Computed values

Task: estimate the r²SCAN result for neutral interstitial strontium in trigonal SrNiTeO6 (P312) (27-site supercell).
Answer: net spin moment of the cell 1.999 μB and largest spin moment on one atom 0.842 μB

Task: estimate the LDA result for a substitutional bismuth impurity at the sulfur site (site 2 of 3) in orthorhombic NaScP2S6 (Fdd2) (1-in-24 replacement).
Answer: net spin moment of the cell 1.001 μB and largest spin moment on one atom 0.342 μB

Q: What does AM05 give for a substitutional chromium impurity at the aluminum site in tetragonal AgAlTe2 (I-42d) (1-in-10 replacement)?
A: The net spin moment of the cell is 3 μB and the largest spin moment on one atom is 3.626 μB.

Q: What does GGA-PBEsol give for a neutral arsenic-on-chlorine antisite (site 3 of 3) in monoclinic Zn3AsCl3 (Pm) (28-site supercell) (remark: doubtful: the moment doesn't fit the electron count, so bands are partly filled on this k-mesh)?
A: The net spin moment of the cell is 1.63 μB and the largest spin moment on one atom is 0.465 μB.

Task: estimate the r²SCAN result for a substitutional sodium impurity at the strontium site in monoclinic Sr2VPO7 (Cm) (1-in-6 replacement).
Answer: net spin moment of the cell 1 μB and largest spin moment on one atom 0.158 μB

Q: What does LDA give for Au substituting for Si in tetragonal SiS2 (I-42d) (1 in 8)?
A: The net spin moment of the cell is 0.959 μB and the largest spin moment on one atom is 0.108 μB.

Q: What does AM05+U give for a substitutional ruthenium impurity at the iron site in tetragonal La2FeAlO6 (I4/m) (1-in-4 replacement) (remark: not the ground state)?
A: The net spin moment of the cell is 16 μB and the largest spin moment on one atom is 4.237 μB.

Q: What does HLE16 give for a substitutional sulfur impurity at the chlorine site in trigonal Ba2H2O2ClI (P3m1) (1-in-4 replacement)?
A: The net spin moment of the cell is 0.945 μB and the largest spin moment on one atom is 0.528 μB.

Q: What does LDA give for a substitutional nickel impurity at the cadmium site in wurtzite CdS (1-in-18 replacement)?
A: The net spin moment of the cell is 2 μB and the largest spin moment on one atom is 1.227 μB.

Task: estimate the BEEF-vdW result for a substitutional ruthenium impurity at the germanium site in pyrochlore In2Ge2O7 (1-in-8 replacement).
Answer: net spin moment of the cell 1.999 μB

Task: estimate the r²SCAN result for Sc substituting for Te in alpha-TeO2 (P41212) (1 in 16).
Answer: net spin moment of the cell 1 μB and largest spin moment on one atom 0.091 μB

Q: What does LDA give for a substitutional molybdenum impurity at the ruthenium site in cubic RuPd7 (Fm-3m) (1-in-4 replacement) (remark: doubtful: a missing or small moment may come from starting with too little spin, or none)?
A: The net spin moment of the cell is 0.008 μB and the largest spin moment on one atom is 0.001 μB.